{"formula": "Ni4Ir2TiHfGe4", "sg": "I4mm", "xc": "optPBE-vdW", "remark": "doubtful: the cell and its end members may not have kept one structure", "mixing enthalpy with respect to P4mm TiIrNi2Ge2 and P4mm HfIrNi2Ge2 [meV per atom]": 3.107}